When Fe1 Ge1 Ni1 (space group P2₁/m) is calculated with r2SCAN, the orbital-resolved DOS at EF for Fe 3d (eV⁻¹ per Fe atom) is 0.53, the orbital-resolved DOS at EF for Ni 3d (eV⁻¹ per Ni atom) is 0.38, the orbital-resolved DOS at EF for Ge 4s (eV⁻¹ per Ge atom) is 0.033 and the orbital-resolved DOS at EF for Ge 4p (eV⁻¹ per Ge atom) is 0.20.
We ran r2SCAN+rVV10 on Br3 Ga1 Na1 Tl1 (space group P2₁/m) and found that its V/N is 30.4 Å^3/atom.
When Fe1 Nb4 Si3 (space group I4/mcm) is calculated with r2SCAN, the ωp is 2.22 eV, the root-mean-square Fermi velocity is 2.87 ×10⁵ m/s, the figure of merit ρ0λ is 31.3 ×10⁻¹⁶ Ω m², the plasma frequency along the direction where it is lowest is 2.14 eV, the maximum plasma frequency is 2.39 eV and the electrical resistivity times electron mean free path (ρ·λ) for transport along the best axis is 24.4 ×10⁻¹⁶ Ω m².
We ran r2SCAN on S1 Zn1 (space group P3m1) and found that its average net Bader charge per Zn atom is 0.97 e and its average net Bader charge per S atom is -0.97 e.